Computed values

When Au substituting for Ag in PtAg (space group Pmmn) (1 in 16) is calculated with HSE12s, the density of states within about 0.4 eV of the Fermi level is 0.327 states/eV per atom. We ran r2SCAN+D3(BJ) on a 2D sheet of silicon ditelluride (space group P2₁/c) (2 layers) and found that its cleavage energy is 0.28 J/m2. When Y₅RhPd₄ (space group P4/mmm) is calculated with MS-B86bl (remark: doubtful: it includes the strain energy of another functional's geometry), the formation energy is -0.88 eV/atom. When In₂GaAs₂Sb (space group C2/m) is calculated with GGA-PBEsol, the lattice constant a is 6.816 Å, the lattice constant b is 3.960 Å, the lattice constant c is 10.13 Å, the density is 6.931 g/cm³, the mean distance to the nearest neighbour is 2.783 Å and the mean distance from Ga to its 6 nearest neighbours is 2.694 Å. We ran PET-OMAD-S (machine-learned potential) on neutral In on the Hf site in HfAuIn (space group I4/mmm) (30-atom cell, from the pure elements) and found that its formation energy is 0.92 eV. We ran AM05 on Zn₂SiF₈ (space group C2/m) and found that its electron effective mass is 0.51 m_e. We ran rev-vdW-DF2 on a 2D sheet of TiMoSe₄ (space group C2/m) (1 layer) and found that its density of states within about 0.2 eV of the Fermi level is 0.604 states/eV per atom. We ran HSE on Nb-site Sc in palmierite-type Ba₃Nb₂O₈ (1 in 4) and found that its computed widest gap near the Fermi level is 3.780 eV, its computed gap between filled and empty levels is 1.056 eV, its net spin moment of the cell is 2 μB and its largest spin moment on one atom is 0.599 μB. We ran GGA-PBEsol on a thin film exposing the (10-10) face of Ba₂TiMnSe₆ (about 12 Å thick, with S for the outermost Se) and found that its work function is 4.04 eV. We ran GGA-PBEsol on Bi₂SbAs₅Te₆ (space group Pm) and found that its volume is 27.9 Å³/atom. When MgMnTe₂ (space group P-4m2) is calculated with PBEsol+U+SOC (remark: not the ground state), the largest spin moment on one atom is 4.556 μB and the largest orbital moment on one atom, in size is 0.011 μB. We ran MS-B86bl on Ti₂Nb₂Mo₂CoCu (space group P-4m2) and found that its magnetic moment is 0.13 μB/atom. We ran r²SCAN on YHfNi (space group P4/nmm) and found that its density of states within about 0.2 eV of the Fermi level is 0.939 states/eV per atom. When the (101) face of Ta₅Fe (space group P4/mmm) (9.1 Å film) is calculated with GGA-PBEsol, the work function is 3.80 eV. We ran r²SCAN on As-site Te (site 1 of 4) in Ga₂AlAs₂Sb (space group P3m1) (1 in 12) and found that its lattice constant a is 4.159 Å, its lattice constant c is 20.37 Å, its mean distance from the doped site to its 4 nearest neighbours is 2.747 Å and its change in volume per atom is 2.215 %. When a neutral Al-on-Cu antisite in IrCu2Al9 (space group P4/mmm) (48-atom cell) is calculated with DFT-LDA, the density of states within about 0.4 eV of the Fermi level is 0.352 states/eV per atom. When Hf₃Ta₂Se₁₀ (space group C2/m) is calculated with r2SCAN+D3(BJ), the volume is 23.8 Å³/atom. When W-site Ta in D019 WIr₃ (25% Ta) is calculated with LAK, the density of states within about 0.4 eV of the Fermi level is 0.479 states/eV per atom. When AuSn₂Bi (space group R3m) is calculated with MACE-MPA-0 (machine-learned potential), the volume is 28.1 Å³/atom. When neutral H at an interstitial site in La₉ScSn₂ (space group P4/mmm) (24-atom cell, from the pure elements) is calculated with DFT-LDA (remark: doubtful: it includes the strain energy of another functional's geometry), the formation energy is -1.08 eV. When Pd₂AuSn₄ (space group C2/m) is calculated with r²SCAN, the lattice constant a is 13.11 Å, the lattice constant b is 4.020 Å, the lattice constant c is 6.704 Å, the density is 9.460 g/cm³, the mean distance to the nearest neighbour is 2.710 Å and the β of the conventional cell is 118.5 °. We ran GGA-PBEsol on a neutral In vacancy in YSc2InN4 (space group Cmmm) (32-atom cell, from the pure elements) (remark: doubtful) and found that its formation energy is 5.42 eV. We ran HSE on Ni₂AlP (space group P2₁/c) (remark: doubtful: it includes the strain energy of another functional's geometry) and found that its formation energy is -0.62 eV/atom. We ran r²SCAN on the (11-20) face of B8 aluminum monophosphide (10.7 Å film) and found that its surface energy is 0.96 J/m2.